First-principles data

- Na₄SiCO₆ (C2, No. 5): LAK (remark: doubtful: it includes the strain energy of another functional's geometry) energy of formation -2.11 eV per atom
- GeScSbTe₄ (I4̄m2, No. 119), uniaxial strain ∥ [001]: +1.5%: LAK theoretical band gap 0.00 eV
- magnesium tin oxide (MgSnO₂) (Amm2, No. 38): vdW-DF-C09 (remark: doubtful: it includes the strain energy of another functional's geometry) energy of formation -1.89 eV per atom
- chromium molybdenum nitride (CrMoN₂) (Pmm2, No. 25), -1.5% (001) biaxial strain: DFT-r2SCAN density of states within about 0.2 eV of the Fermi level 0.581 states/eV per atom, mean Fermi velocity 3.689 10⁵ m/s